Computed values

Compound; Space group; Method; K_0 [GPa]
orthorhombic BaSc2O4; Cmcm, orthorhombic; DFT (r2SCAN); 144
tetragonal BeCdSi2P4; I-4, tetragonal; DFT (r2SCAN); 90
rhombohedral SrCaIrZn; R3m, rhombohedral; r2SCAN+rVV10; 31
orthorhombic ZrRhCu; Cmcm, orthorhombic; DFT (r2SCAN); 168
tetragonal Ca2Fe6P5; I4/mmm, tetragonal; DFT (r2SCAN); 67
hexagonal La2Pd2SnP; P-6m2, hexagonal; DFT (r2SCAN); 88
orthorhombic Y2NiSi3; Fmmm, orthorhombic; DFT (r2SCAN); 112
monoclinic VCr3Mn2; Cm, monoclinic; DFT (r2SCAN); 84
orthorhombic CsSb(SO4)2; P2_12_12_1, orthorhombic; DFT (r2SCAN); 22
Sc3AsSe2; C2/m; DFT (r2SCAN); 86
orthorhombic Y2RhAgGa4; Amm2, orthorhombic; DFT (r2SCAN); 102
orthorhombic NbMn2B4; Immm, orthorhombic; DFT (r2SCAN); 254